DFT results

dimerized Si(100) (2×1) with a monolayer of F, one on each dimer atom, Al atom (in AlCl2; bonded to 2 Cl, and to 2 F of the surface) of reacted AlCl3 (split into AlCl2F (with F from the slab, on F) and Cl (on Si)), adsorbed at a surface density of 0.85 × 10¹⁴ per cm²; r²SCAN+rVV10 (remark: other products may be lower); Al-Cl bond length (min) 2.07 Å; d$_{max}$(Al–Cl) 2.13 Å; smallest r(Al–F) to a substrate atom 1.68 Å; maximum Al–F bond distance to the substrate 1.93 Å; vertical position with respect to the top non-H surface atom prior to adsorption 0.6 Å
hydroxylated α-quartz SiO$_2$(0001) (9.7 geminal OH/nm²), Al atom (bonded to 3 Cl, and to O of the surface) of intact adsorbed AlCl3, adsorbed at a surface density of 0.70 × 10¹⁴ per cm²; r²SCAN+rVV10; Al-Cl bond length (min) 2.10 Å; d$_{max}$(Al–Cl) 2.13 Å; d(Al–O_surf) 1.86 Å; vertical position with respect to the top non-H surface atom prior to adsorption 1.9 Å